Simulation summary

[HSE06] Mg3Y4Sn (R-3m), -2.4% uniaxial strain along [11-20], other dimensions held: theoretical bandgap = 0.00 eV
[mBEEF] tetragonal MgPt2Ni (P4/mmm), ↑↓↑↓ spin stacking of (001) planes: theoretical bandgap = 0.00 eV
[HSE06] TaMnCu6 (P4/mmm): theoretical bandgap = 0.00 eV
[HSE06] monoclinic Fe7Pb7F34 (C2/m) (remark: not the ground state): theoretical bandgap = 1.48 eV
[HSE06] cubic Pt7Ni (Fm-3m), magnetic ordering: ferromagnetic: theoretical bandgap = 0.00 eV
[HSE06] Y2GaInN4 (Cmmm) (remark: doubtful: the cell's symmetry or starting geometry may have kept it from a lower structure): theoretical bandgap = 1.21 eV
[r2SCAN] YScAu2Ge2 (P3m1): theoretical bandgap = 0.00 eV
[rMS-RPBEl] orthorhombic Ni2CuTi5 (Imm2), lattice fixed to that of Ni2CuAl5: theoretical bandgap = 0.00 eV
[GW (G₀W₀@PBEsol)] monoclinic ordered In0.1Ga0.1Al0.8As0.4P0.6 (Pm), (001) plane strained biaxially by -1.5%: theoretical bandgap = 1.75 eV
[rSCAN] FeB-type HfSi: theoretical bandgap = 0.00 eV
[PBEsol] tetragonal ordered In0.75Al0.25Sb (P4/mmm): theoretical bandgap = 0.00 eV
[HISS] tetragonal Ba2V2O5 (P4/mmm): theoretical bandgap = 0.00 eV
[HSE06] trigonal InGa5AsSb5 (P3m1), +1.2% uniaxial deformation along [0001]: theoretical bandgap = 0.52 eV
[PBEsol] Pb3HfTiMnO9 (P3m1): theoretical bandgap = 1.06 eV
[HSE06] tetragonal Ti4TaAl5 (P4/mmm), (001) plane strained biaxially by +1.6%: theoretical bandgap = 0.00 eV
[PBEsol] tetragonal Pd4Cu3Ge (I4/mmm), (001) plane strained biaxially by +2.4%: theoretical bandgap = 0.00 eV